## film of MgCu2(110) (Fd-3m) on AgAlTe2(101) (I-42d)
r2SCAN+rVV10 results
remark: this method failed a lab check: work of separation
work of separation: 1.58 J/m²